K4ZnBeO4 (space group I222) | QSGW | minimum direct band gap (QSGW) 7.10 eV
cubic rubidium magnesium trifluoride | QSGW | minimum direct band gap (QSGW) 14.56 eV